HfO₂ (hafnium dioxide) (space group #29), Mg_Hf–Y_Hf complex, lowest formation energy configuration for each q; DFT-r2SCAN (remark: the pair may not be bound; not checked against measurements); relaxation volume in charge state -3 with the Fermi level at the valence band maximum: 10.7 Å3; relaxation volume at charge -3, Fermi level at the bottom of the conduction band: 5.4 Å3; formation energy shift per percent of tensile biaxial (001) strain, q = -3, at E_F = E_V: -175 meV/%; formation energy strain slope, uniaxial tension ∥ [100], q = -3, E_F − E_VBM = 0: 2 meV/%
C (carbon) (space group #227), Be_C–V_C complex, lowest formation energy configuration for each q; DFT-HSE06; relaxation volume in charge state -2 with the Fermi level at the valence band maximum: 1.8 Å3; relaxation volume at charge -2, Fermi level at the bottom of the conduction band: 0.1 Å3; formation energy shift per percent of tensile biaxial (001) strain, q = -2, at E_F = E_V: -93 meV/%; strain derivative of the defect formation energy for uniaxial stress along [110] (tensile strain positive), charge state -2, E_F at the VBM, minimum over defect orientations: -137 meV/%; formation energy change per unit tensile strain under [110] uniaxial stress, highest value over orientations, q = -2, E_F at the valence band maximum: 45 meV/%